Compound, System, Functional, Remark, Thermochemical threshold energy at 0 K [eV]
the gas-phase dissociative electron attachment e⁻ + HfCpCl3 → HfCpCl2 + Cl⁻, -, ωB97M-V//ωB97X-D3(BJ), not checked against measurements, 1.47
gas-phase DEA reaction GaHF2 + e⁻ → GaHF⁻ + F, -, CCSD(T)//ωB97X-D3(BJ), not checked against measurements, 3.81
gas-phase dissociative ionization e⁻ + ZrF4(SMe2) → ZrF4⁺ + Me2S + 2 e⁻, -, PBE0-D3(BJ)//ωB97X-D3(BJ), not checked against measurements, 14.36
gas-phase dissociative electron attachment e⁻ + HfH(NMe2)3 → HfH(NMe2)2 + NMe2⁻, -, r²SCAN-D4//ωB97X-D3(BJ), not checked against measurements, 3.63
gas-phase dissociative electron attachment e⁻ + AlH(NEt2) → Al(NEt2) + H⁻, -, CCSD(T)//ωB97X-D3(BJ), not checked against measurements, 1.05
the gas-phase dissociative ionization e⁻ + C2H5I → CH2I + CH3⁺ + 2 e⁻, parent molecule: iodoethane, B2GP-PLYP-D3(BJ)//ωB97X-D3(BJ), this method's mean absolute error is over its lab check's limit, 13.51
gas-phase dissociative ionization e⁻ + SeMeBr → SeMe + Br⁺ + 2 e⁻, -, B2GP-PLYP-D3(BJ)//ωB97X-D3(BJ), not checked against measurements, 13.80
the gas-phase dissociative ionization e⁻ + 1-C4F8 → C2F5⁺ + C2F3 + 2 e⁻, parent molecule: octafluoro-1-butene, ωB97M-V//ωB97X-D3(BJ), -, 13.77
the gas-phase dissociative ionization e⁻ + SiMeF → SiF + CH3⁺ + 2 e⁻, -, r²SCAN-D4//ωB97X-D3(BJ), not checked against measurements, 13.15
gas-phase dissociative electron attachment e⁻ + ZrCp(NH2) → ZrCp⁻ + NH2, -, B2GP-PLYP-D3(BJ)//ωB97X-D3(BJ), not checked against measurements, 3.85
gas-phase dissociative electron attachment e⁻ + NiMe2 → NiMe⁻ + CH3, -, ωB97M-V//ωB97X-D3(BJ), not checked against measurements; a ground state's spin is unsure, 1.44
appearance of H⁺ from gaseous SiHBr under electron impact (co-products: SiBr + 2 e⁻), -, PBE0-D3(BJ)//ωB97X-D3(BJ), not checked against measurements, 16.56